| compound | case | theory | bond order (Wiberg) of the Si–Sb linkage to the departing fragment | IAO atomic charge at the Si centre [e] | IAO-derived partial atomic charge on the Sb being displaced [e] |
|---|---|---|---|---|---|
| second transition state in the aqueous oxidation of the Si-Sb bond of SiH2(OH)-SbH2 (a cluster model of antimony-doped silicon) by H2O2 with NH3 | 3 further explicit waters, etchant at 1 mol/L, its parts already together, multistep oxidation; at this point: Si-Sb breaks | ωB97M-V/SMD//B3LYP-D4 | 0.13 | 1.31 | -0.54 |